DFT results

According to HSE06-D3(BJ)//r2SCAN+rVV10, the reaction SiHCl3 → SiCl3* + H* on dehydrated surface of amorphous SiO$_{2}$ bearing strained, exposed Si centers and 1.4 free OH groups per square nanometer (1.45 nm² cell) (remark: not checked against measurements; one patch of a glass that a learned potential made; the slab has a lower form) has a reaction energy (from the separated reactants to the adsorbed products) of -1.72 eV.

At the RPBE//rev-vdW-DF2 level, the reaction CHNH* → CNH* + H* on Ru(0001) (remark: not checked against measurements) shows a reaction energy (each species adsorbed separately) of 0.03 eV.